Computed values

PBEsol on HSE06 geometries run on 4H-SiC (space group P63mc), F on C's site next to a vacancy of Si, 4H polytype, charge +1, spin 1, on the hexagonal site of Si and the quasi-cubic site of C, about Cs symmetry (remark: such values missed their lab check; not corrected for spin contamination; values under 150 MHz may be the supercell's) finished: spin-spin dipolar zero-field splitting parameter D = 1717 MHz, absolute value of the rhombic ZFS parameter E (spin-spin part) = 33 MHz